First-principles data

Q: What does r2SCAN+D3(BJ)-ATM give for the (100) surface plane of TiVO4 (Pmma, orthorhombic) (7.6 Å thick layer)?
A: The N(E) within ~0.2 eV of E_F is 0.152 states/eV per atom and the spin polarization around the Fermi energy is 99.98 %.

Q: What does vdW-DF2 give for the (100) surface plane of Au6Ag2Zn3 (C2/m, monoclinic) (9.2 Å thick layer) (remark: doubtful)?
A: The N(E) within ~0.2 eV of E_F is 0.345 states/eV per atom.